According to DFT-r2SCAN, monoclinic Zn6Au3Pd (P2_1/m, #11) has a formation energy of -0.26 eV per atom.
At the r2SCAN+rVV10 shifted to the HSE06 gap level, KSbS2 (C2/c) shows a refractive index at 589 nm (along b) of 2.32, a refractive index at 589 nm (at 20° from a) of 2.57 and a refractive index at 589 nm (at 12° from c) of 3.07.
According to DFT-HSE06, monoclinic MgHTe (C2/m, #12) has a computed least direct gap of 3.68 eV, a computed band gap with spin-orbit coupling of 3.39 eV and a computed least direct gap with spin-orbit coupling of 3.42 eV.
At the DFT-r2SCAN level, monoclinic BeLiFrF4 (P2_1/c, #14) shows a mean Bader charge (Fr) of 0.95 e, a mean Bader charge (Li) of 0.91 e, a mean Bader charge (Be) of 1.78 e and a mean Bader charge (F) of -0.91 e.